{"compound": "monoclinic W₂Ta₃", "space_group": "C2/m", "method": "r2SCAN meta-GGA", "mean distance from the W site to its 8 nearest neighbours [Å]": 2.799}
{"compound": "monoclinic VW₂", "space_group": "C2/m", "method": "r2SCAN meta-GGA", "mean distance from the W site to its 8 nearest neighbours [Å]": 2.691}